First-principles data

At the HSE06 level, a Si dangling bond (backed by two O and one Si) with added S near the interface of SiO2 on Si(001) (model 2) (within non-crystalline SiO₂, 0.9 Å from interface no. 1) (remark: one site in one model; the passivant also bonds to other atoms) shows a net spin moment, q = -1 of 0.00 Bohr magnetons, a distance from the S atom to its nearest bonded neighbor, Si, in the -1 charge state of 2.081 Å and a q_IAO(S), charge state -1 of -0.58 e.
According to r2SCAN, sodium interstitial at the 90° Shockley partial in cubic Si (Fd3̄m) (Burgers vector 1/6⟨112⟩, line along ⟨110⟩, glide plane (111), core structure: glide set, with the single-period reconstruction, one defect per 15.4 Å of line) (remark: this method missed its lab check; the clean core has a lower form, which was corrected for) has a segregation energy to the dislocation for charge state +1, sign chosen so that positive means attraction of 1.34 eV.
At the DD-PBE0 level, interstitial O in amorphous In-Ga oxide (In:Ga = 1:1) (at a site where it rests at charge 0 as a peroxide ion, with O bonded to Ga at 1.90 Å, In at 2.18 Å, In at 2.53 Å, and O bonded to In at 2.13 Å, In at 2.43 Å, Fermi level at the conduction band minimum, against ½O2) (remark: a learned potential made the glass; not checked against measurements, and a related check on crystals missed; one site in one model) shows a ΔEf (charge -2) of -1.93 eV.
At the DD-r2SCAN level, S on O's site in HfZrO4 (Pc) (on the O site with 2 Hf + 1 Zr neighbours at a mean 2.11 Å, net spin 1 μB at charge +1 and 0 μB at charge 0) (remark: one charge is never the lowest (negative U)) shows a trap level Et − Ev (+/0) of 1.88 eV and a trap depth Ec − Et (+/0) of 4.45 eV.
At the r2SCAN level, a tin-on-aluminum substitution (Sn_Al) in alpha-Al₂O₃ (R3̄c) (spin state with total moment 1 μB for defect charge 0 and 0 μB for defect charge -1) (remark: one charge is never the lowest (negative U); this method missed its lab check) shows a trap level Et − Ev (0/-) of 4.98 eV and a trap depth Ec − Et (0/-) of 2.17 eV.
According to HSE06, the phosphorus–manganese complex (P_N–Mn_Ga) in wurtzite GaN (P6₃mc) (charge +1, spin 3/2, about Cs symmetry, nucleus: Ga with 4 N at 1.93 to 1.95 Å, 3.29 Å from the atom with the most spin, mean of 2 alike) (remark: the isotropic part lacks core polarization) has a principal value of A(⁶⁹Ga) closest to zero of 19.4 MHz, an intermediate-magnitude principal value of the ⁶⁹Ga hyperfine tensor of 20.1 MHz and a ⁶⁹Ga A-tensor eigenvalue of largest magnitude of 24.5 MHz.
At the HSE06 level, the sulfur–nitrogen complex (S_O–N_O) in zincite (ZnO) (charge 0, spin 1/2, about Cs symmetry, nucleus: N with 4 Zn at 1.97 to 1.98 Å, part of the defect and with the most spin) shows a ¹⁴N Fermi contact hyperfine constant of 22.2 MHz, a ¹⁴N anisotropic hyperfine constant b (A∥ = a + 2b) of 31.8 MHz, a quadrupolar coupling constant CQ for nitrogen-14 of 4.92 MHz, an EFG asymmetry parameter η of 0.11, a net spin within the atom's Voronoi cell of 0.678 electrons and a Ns↑ − Ns↓ in the atom's PAW sphere of 0.017 electrons.
At the r2SCAN molecular dynamics level, the recoil ejection of H from the surface of non-crystalline Si₂N₂O carrying NH₂ (1.7 per nm²), OH (3.4 per nm²) and NH (3.4 per nm²) (T = 0 K, cell area A = 1.18 nm², outward recoil ⊥ surface, H bound to 1 surface O, height −1.06 Å relative to the topmost atom) (remark: not checked against measurements; a weaker kick sends it skimming sideways, and might free it in the end; a learned potential made the glass; from the kinematics of one elastic head-on hit from behind, so not a sputtering threshold) shows a lowest helium-ion bombardment energy capable of producing the threshold recoil of 11.2 eV, a lowest neon-ion bombardment energy capable of producing the threshold recoil of 39.6 eV, a lowest argon-ion bombardment energy capable of producing the threshold recoil of 74.7 eV, a lowest krypton-ion bombardment energy capable of producing the threshold recoil of 153 eV, a lowest xenon-ion bombardment energy capable of producing the threshold recoil of 237 eV and an electron beam energy at the knock-on threshold of 3.29 keV.
At the rev-vdW-DF2 level, an antiparallel bilayer of SnS2 sliding from AbC AcB to AbC BaC stacking (under a vertical pressure of 1 GPa, sites lettered from the bottom, anions in capitals) (remark: not checked against measurements; this method probably binds layers somewhat too strongly) shows an activation energy for interlayer sliding of 29.56 meV per unit cell and an activation energy per unit area for layer sliding of 2.526 meV/Å^2.
According to optB88-vdW//rev-vdW-DF2, the reaction Ru(cod)(CO)3* → Ru(cod)(CO)2* + CO* on Ru(0001) precovered with 7.5 CO per nm² (1.59 nm² cell, cod: 1,5-cyclooctadiene) (remark: the same calculation in rev-vdW-DF2 missed its lab check on clean surfaces' barriers; the clean surface's value is doubtful; the top lies below the separated reactants or products) has a transition-state destabilisation relative to the clean surface, both energies referenced to the gas (positive = less stable) of 0.67 eV.
According to ωB97M-V//ωB97X-D3(BJ), the gas-phase ion-pair formation e⁻ + MgPhCl → MgCl⁻ + Ph⁺ + e⁻ (remark: not checked against measurements) has an Eth (thermochemical, 0 K) of 9.63 eV.
At the rev-vdW-DF2 level, the band of the rock of CH3 bonded to Si (the higher in wavenumber of 2 such; 4 modes per cell) at the reacting site after the step O-H* + SiMe3(NC4H8) → O-SiMe2(NC4H8)* + CH4 on α-cristobalite SiO₂(101) surface with 4.9 single silanol groups per nm² (cell area 1.6 nm²) (remark: not checked against measurements; the product may have lower forms) shows an IR intensity per cell with the field normal to the surface of 42 km/mol.
At the HSE06 (partly with r2SCAN force constants) + T-matrix and Boltzmann transport level, Ga on Zr's site in monoclinic ZrO2 (P21/c) (charge -1, no free-carrier scattering, 1e20 defects/cm³, 300 K, relaxation-time approximation) (remark: the same calculation in r2SCAN missed its lab check on dopants that give free carriers; the defect's scattering is probably a little low; the host's anharmonic force constants fit less well than usual) shows a phonon mean free path at 50% cumulative thermal conductivity of 21 nm.
At the DD-PBE0 on HSE06 geometries level, the magnesium–carbon complex (Mg_Al–C_N) in wurtzite AlN (charge -1, spin 1/2, about C3v symmetry, nucleus: N with 3 Al at 1.84 to 1.86 Å and 1 Mg at 2.01 Å, 3.34 Å from the atom with the most spin, mean of 3 alike) shows a ¹⁴N Fermi contact hyperfine constant of 3.09 MHz, a ¹⁴N anisotropic hyperfine constant b (A∥ = a + 2b) of 1.31 MHz, a quadrupolar coupling constant CQ for nitrogen-14 of -0.55 MHz and a net spin within the atom's Voronoi cell of 0.023 electrons.
According to HSE06, hydrogen-occupied oxygen vacancy (one H) in a-In-Ga-Zn-O, metal atomic ratio In:Ga:Zn = 1:1:4 (remark: a learned potential made the glass; not checked against measurements; the RPA puts such levels lower in energy; some of its traps are shallow in r2SCAN, and may ionise in a larger cell; at some sites another trap is over 1 eV lower) has a standard deviation among sites of the charge-state transition level (+1/-1), after any energetically downhill hop in either charge state of 0.21 eV.
At the r2SCAN level, a Zn atom (bonded to 4 O; 2.51 Å from the defect) at two interstitial H from a split H2 (charge 0; as one H on metal and a hydroxyl; the metals nearest to either H are Zn at 1.6 Å, Zn at 2.4 Å, Zn at 2.5 Å, In at 2.6 Å and In at 2.7 Å) in amorphous In-Zn oxide (In:Zn = 1:5) (remark: not checked against measurements; a learned potential made the glass; includes a lasting rearrangement of the glass; with the core hole its sign may differ) shows an initial-state contribution to the Zn 1s binding energy shift from the average over Zn atoms in the defect-free film of 0.01 eV and an initial-state Zn 1s core-level shift (CLS) from the same atom's binding energy in the pristine structure of 0.38 eV.